Calculated properties

At the PBEsol+D3 level, a 2D slab of BiSbSe₂Te (bilayer, one layer rotated by 180°, Se directly above Te) shows a theoretical bandgap of 0.57 eV.
According to DFT (PBEsol), InGaSb₂ (P3m1, #156) (superlattice period 4 + 4) has a formation energy of -0.07 eV/atom.